{"compound": "cubic scandia", "system": "arsenic replacing scandium, Wyckoff 8a site, 6-fold coordinated by O, mean neighbour distance 2.12 Å", "method": "DFT-HSE06", "closest arsenic–oxygen distance, charge state +2 [Å]": 1.86, "displacement of As from the lattice site in charge state +2 [Å]": 0.00, "closest arsenic–oxygen distance, charge state 0 [Å]": 1.88, "displacement of As from the lattice site in charge state 0 [Å]": 0.26}
{"compound": "alpha-aluminum oxide", "system": "oxygen vacancy adjacent to carbon replacing aluminum, charge +1, atom: C with 2 O at 1.34 to 1.35 Å, part of the defect", "method": "PBEsol ΔSCF on r2SCAN geometries", "remark": "such values missed their lab check; less sure, as charge may have moved towards the hole", "C 1s core-level binding energy shift relative to substitutional C on the Al site in charge state +1 [eV]": -3.06}
{"compound": "Σ7 (21-30)[0001] symmetric tilt grain boundary in hcp Os", "method": "DFT-r2SCAN", "remark": "not checked against measurements", "work of separation W_sep to relaxed, clean crystal surfaces [J m⁻²]": 6.17, "bulk cleavage energy on the grain boundary planes [J m⁻²]": 8.51}
{"compound": "reaction Mo(N(CH3)2)* + O* → Mo(CH3NCH2)* + OH* on Mo(111)", "method": "RPBE//rev-vdW-DF2", "remark": "this method puts whole depositions too far uphill", "ΔE of reaction with adsorbates at infinite separation [eV]": 0.60}
{"compound": "amorphous In-Ga oxide (In:Ga = 1:2)", "system": "O atom (bonded to 2 In and 2 Ga; 2.81 Å from the defect) at an O vacancy holding one H (charge -1; as H on metal; the missing O was bonded to 1 In and 3 Ga; nearest metals In at 2.0 Å, Ga at 2.1 Å, Ga at 2.2 Å, Ga at 2.4 Å and Ga at 3.2 Å)", "method": "DFT-r2SCAN", "remark": "such values missed their lab check; a learned potential made the glass; metals trap two of the electrons, and in HSE06 such forms are almost never as stable as charge +1", "¹⁷O quadrupole coupling constant (C_Q) [MHz]": -2.58, "η_Q": 0.62}
{"compound": "ferroelectric orthorhombic hafnia", "system": "oxygen self-interstitial adjacent to hydrogen at an interstitial site, charge 0, spin 1/2, about C1 symmetry, nucleus: O with 1 H at 0.99 Å and 3 Hf at 2.14 to 2.40 Å, part of the defect, 2.29 Å from the atom with the most spin", "method": "DD-PBE0 on HSE06 geometries", "remark": "this charge is never the stable one; the electron may be partly the host's own", "¹⁷O hyperfine coupling (A_xx + A_yy + A_zz)/3 [MHz]": -10.2, "uniaxial hyperfine constant b of the oxygen-17 nucleus (A∥ = a + 2b) [MHz]": -2.99, "electric quadrupole interaction constant eQV_zz/h of O-17 [MHz]": -4.55, "Voronoi atomic spin population ρ [electrons]": 0.015}
{"compound": "Si4O5N2-on-silicon system with (001) substrate orientation", "system": "N atom (bonded to 1 H at 1.03 Å and 3 Si at 1.78 to 1.84 Å; bonded to the added H; 4.0 Å into the amorphous Si4O5N2 from the interface) at interstitial H (charge +1; 4.9 Å into the amorphous Si4O5N2 from the interface) in a stack", "method": "DFT-HSE06", "remark": "one small model of the interface", "ground-state N partial charge from intrinsic atomic orbitals [e]": -0.99}
{"compound": "layered hexagonal (held flat) Al0.75Sc0.25N with Gd on 16.7% of the cation sites", "system": "stress-free, one quasi-random Al28Sc12Gd8N48 cell", "method": "r2SCAN+rVV10", "average effective coordination number of Al": 4.1, "average bond length of Al [Å]": 1.978, "average effective coordination number of Gd": 4.8, "average bond length of Gd [Å]": 2.271, "average effective coordination number of Sc": 4.7, "average bond length of Sc [Å]": 2.127}
{"compound": "perovskite cell of 8 SrTiO3 units with 4 of its strontium atoms replaced by barium", "system": "one quasi-random cell, (001) film clamped to the lattice of SrMoO3, space group Cc, pseudocubic axes a ≤ b, single domain at 0 K and fixed strain", "method": "DFT (LDA)", "remark": "the same calculation in r2SCAN+rVV10 missed its lab check; a very soft mode makes the permittivity uncertain normal to the film; functionals disagree over twofold along one direction; for one orientation of the dopants; the cell is polar, so this may be a frozen ferroelectric's response; omits the quantum motion that keeps real SrTiO3 non-polar", "mean static relative permittivity": 274, "total (electronic + ionic) out-of-plane dielectric constant": 580, "static κ along the a axis": 119, "b-axis static dielectric constant": 119, "total (ionic + electronic) dielectric constant in the c direction": 580}
{"compound": "reaction TiF4(g) + 12 SiH2Cl2(g) → TiSi2(s) + 8 SiHCl3(g) + 2 SiF2(g) + 8 H2(g)", "method": "rev-vdW-DF2", "remark": "this method missed its lab check, putting depositions too far uphill", "electronic reaction energy ΔE_r [eV]": 1.17, "Gibbs free energy of reaction at 200 °C and 1 bar partial pressure of each gas [eV]": -1.46, "Gibbs free energy of reaction at 300 °C and 1 bar partial pressure of each gas [eV]": -1.92, "Gibbs free energy of reaction at 400 °C and 1 bar partial pressure of each gas [eV]": -2.41}
{"compound": "α-quartz silica", "space_group": "#154", "system": "iridium at an interstitial site, total magnetic moment 2 μB for q = +1 and 1 μB for q = 0, metastable configuration at q = +1", "method": "DFT-r2SCAN", "remark": "such energies were too low in their lab check", "vertical optical emission energy, conduction band to defect, charge +1 before capture [eV]": 1.62, "E_opt (vertical), electron photoionization to the conduction band from charge 0 [eV]": 5.19, "vertical photoluminescence energy for hole capture at charge 0 [eV]": 1.42, "vertical photoionisation energy for hole release from charge state +1 [eV]": 4.99}
{"compound": "gas-phase reaction Sb(NMe2) → Sb + NMe2", "method": "PBE0-D3(BJ)", "remark": "not checked against measurements; a ground state's spin is unsure", "DH_298 (bond dissociation enthalpy) [kJ mol⁻¹]": 183.2, "ΔS_rxn at 298 K and 1 bar [J/(mol K)]": 119}
{"compound": "the gas-phase ion-pair formation e⁻ + SiEt2Cl → SiEt2⁺ + Cl⁻ + e⁻", "method": "B2GP-PLYP-D3(BJ)//ωB97X-D3(BJ)", "remark": "not checked against measurements", "thermochemical onset at 0 K [eV]": 7.79}
{"compound": "NH2/NH-terminated amorphous Si3N4 (4.3 NH2/nm², 4.3 NH/nm²)", "system": "N,N-dimethylaniline adsorbed, slab cell with a surface area of 1.16 nm²", "method": "transition-state theory on optB88-vdW//r2SCAN+rVV10", "remark": "not checked against measurements; one patch of a glass that a learned potential made; the reference surface relaxed to a lower form; the slab has a lower form", "Arrhenius parameter E_a of molecular desorption at 250 °C [eV]": 0.82, "base-10 logarithm of the rate constant for desorption of the intact molecule in s⁻¹ at 150 °C": 7.7, "base-10 logarithm of the rate constant for desorption of the intact molecule in s⁻¹ at 250 °C": 9.6, "base-10 logarithm of the rate constant for desorption of the intact molecule in s⁻¹ at 350 °C": 10.8, "base-10 logarithm of the rate constant for desorption of the intact molecule in s⁻¹ at 450 °C": 11.7}
{"compound": "nitrogen-on-oxygen substitutional defect in amorphous indium-gallium-zinc oxide (In:Ga:Zn molar ratio of 2:1:2)", "system": "mean across sites, E_F at CBM, reservoirs ½N2 and ½O2", "method": "HSE06 (relaxed in HSE06)", "remark": "a learned potential made the glass; not checked against measurements, and a related check on crystals missed", "formation energy in charge state +1 [eV]": 5.30, "formation energy in charge state 0 [eV]": 4.72, "formation energy in charge state -1 [eV]": 3.92}
{"compound": "4H-SiC(0001):H (one Si–H bond per topmost Si)", "system": "reaction Mo(CO)6 → Mo(CO)5* + CO, slab cell with a surface area of 0.98 nm²", "method": "r2SCAN+rVV10", "remark": "this method missed its lab check on barriers; on the hexagonally stacked one of this polytype's two terraces; the saddle may be that of another motion", "activation barrier from the adsorbed state [eV]": 1.59, "transition-state energy relative to the separated reactants [eV]": 1.30}
{"compound": "cyclo[CH2CH2CH2CH2CH2CH2CHCH]* → cyclo[CH2CH2CH2CHCH2CH2CHCH]* + H* on Rh(111)", "method": "r2SCAN+rVV10//rev-vdW-DF2", "remark": "not checked against measurements; the slab's lower magnetic state isn't used", "ΔE of reaction with adsorbates at infinite separation [eV]": 0.12}
{"compound": "gas-phase dissociative electron attachment e⁻ + SiEt(NMe2)3 → SiEt(NMe2)2 + NMe2⁻", "method": "B2GP-PLYP-D3(BJ)//ωB97X-D3(BJ)", "remark": "not checked against measurements", "thermochemical onset at 0 K [eV]": 3.68}
{"compound": "gas-phase reaction Se(OEt)2 → Se(OH)(OEt) + C2H4", "method": "transition-state theory on CCSD(T)//PBE0-D3(BJ)", "remark": "not checked against measurements", "log10(k∞/s⁻¹) at 200 °C": -13.6, "log10(k∞/s⁻¹) at 300 °C": -8.8, "log10(k∞/s⁻¹) at 400 °C": -5.4}
{"compound": "amorphous In-Ga-Zn oxide (In:Ga:Zn = 4:1:1)", "system": "O atom (neighbours Ga at 1.88 Å (which has 4 O), Zn at 1.94 Å (4 O), In at 2.22 Å (5 O), In at 2.52 Å (6 O); 2.63 Å from the defect) at an O vacancy holding one H (charge +1; as H on metal; the missing O was bonded to 2 In, 1 Ga and 1 Zn; nearest metals Ga at 2.0 Å, Zn at 2.2 Å, In at 2.4 Å, In at 2.6 Å and In at 2.8 Å)", "method": "HSE06 ΔSCF on r2SCAN geometries", "remark": "not checked against measurements; a learned potential made the glass; without the cell's charged background, about 0.2 eV higher per unit of positive charge", "ΔE_B(O 1s) with respect to the pristine-film O average [eV]": 0.90}
{"compound": "clean Ru(0001)", "system": "surface Ru atom (bonded to 9 Ru, and to O of the adsorbate; level with the adsorbate-free surface's top heavy atom; one of 2 alike) beside intact adsorbed SO2, coverage 0.99 × 10¹⁴ cm⁻²", "method": "PBEsol ΔSCF on r2SCAN+rVV10 geometries", "binding energy E_b of the ruthenium 3d5/2 level with respect to the Fermi energy after calibration to one experimental line [eV]": 279.88, "E_B(Ru 3d5/2) − E_B(substrate Ru 3d5/2) [eV]": -0.11}
{"compound": "Cu substituting for Ni at the Σ7 (321)[-111] symmetric tilt grain boundary in CsCl-type NiAl", "system": "one Ni atom replaced by solute per 0.92 nm² of GB, 3.5 Å from the boundary plane", "method": "DFT-r2SCAN", "remark": "not checked against measurements", "E_seg relative to a substitutional site in bulk NiAl (negative if bound) [eV]": 0.01}
{"compound": "aqueous [Co(H3SiO4)(H2O)5]⁺", "system": "octahedral, quartet, ligand bound by 1 O, protonated at O ×3; ligand, in any protonation state: silicate", "method": "ωB97M-V/SMD//B3LYP-D4 with 12 explicit outer waters", "total IAO charge of the explicit outer hydration shell [e]": 0.38}
{"compound": "gaseous B(CF3)", "system": "name: (trifluoromethyl)boron", "method": "ωB97M-V//ωB97X-D3(BJ)", "lowest-energy spin multiplicity": 1}
{"compound": "electron-attachment-induced fragmentation of vapor-phase BHBr into BBr⁻ and neutral H", "method": "PBE0-D3(BJ)//ωB97X-D3(BJ)", "remark": "not checked against measurements", "thermochemical onset at 0 K [eV]": 2.57}
{"compound": "orthorhombic AlHf", "space_group": "#63", "system": "hafnium-on-aluminum-site plus aluminum monovacancy pair", "method": "RPBE + transition-state theory with r2SCAN vibrations", "remark": "the same calculation in r2SCAN missed its lab check on diffusion in compounds", "log10 D_d ∥ a (defect diffusivity in cm²/s, T = 300 °C)": -13.3}
{"compound": "gas-phase dissociation SnMe(OMe)2⁻ → Sn(OMe)2 + CH3⁻", "method": "ωB97M-V//ωB97X-D3(BJ)", "remark": "not checked against measurements", "E_diss at 0 K [eV]": 3.18}
{"compound": "reconstructed hydroxylated hexagonal La2O3(0001) with OH groups after adsorption of 5.0 HF/nm²", "system": "removal of one surface atom as LaF3(g), A = 1.20 nm² per surface cell", "method": "r2SCAN+rVV10", "remark": "not checked against measurements; a rebuilt layer, which a real surface needn't reach; an upper bound", "E_removal (easiest site found, any ligands from the surface) [eV]": 5.62}
{"compound": "Si–O bond rupture in the Si(NH2)2(OH)-OSiH3 cluster model of silicon oxynitride on reaction with H2O in aqueous medium", "system": "associative mechanism, in pure water, 3 extra water molecules treated explicitly", "method": "PBE0-D3(BJ)/SMD//B3LYP-D4", "remark": "this method missed its lab check; probably overstates the barrier, as another protonated group would leave first", "Gibbs free energy of activation ΔG‡ at 25 °C for the greatest climb from the reactants or any previously reached minimum (whether or not on the path) [kJ mol⁻¹]": 69.8, "log10 of the pseudo-first-order Eyring rate constant per bond in s⁻¹ at 25 °C in pure water": 0.6}
{"compound": "Si (silicon)", "system": "hydrogen at an interstitial site adjacent to carbon at a substitutional site, charge 0, spin 1/2, about C3v symmetry, nucleus: Si with 4 Si at 2.34 to 2.36 Å, 3.55 Å from the atom with the most spin, mean of 3 alike", "method": "PBEsol on HSE06 geometries", "Voronoi atomic spin population ρ [electrons]": 0.032}
{"compound": "pair of neutral Ar and La atoms in vacuum", "system": "head-on approach along the lowest potential curve found, at the stated c.m. energy", "method": "scalar-relativistic r2SCAN", "remark": "not checked against measurements; r2SCAN's free La atom has a configuration that isn't the lowest in CCSD(T)", "classical turning point at 1 eV [Å]": 2.467, "classical turning point at 3 eV [Å]": 2.177, "classical turning point at 10 eV [Å]": 1.822, "classical turning point at 30 eV [Å]": 1.495, "classical turning point at 100 eV [Å]": 1.154}
{"compound": "TaC", "space_group": "Fm-3m", "system": "randomly placed Ru atoms on Ta sites, 2.9 per 100 lattice sites, or 6% of the Ta sites, atoms at rest, averaged over directions", "method": "LDA + Kubo-Greenwood on PBEsol geometries", "remark": "not checked against measurements", "electrical resistivity in the T → 0 limit [μΩ·cm]": 48.6, "residual resistivity per unit defect concentration [μΩ cm per % of sites]": 17}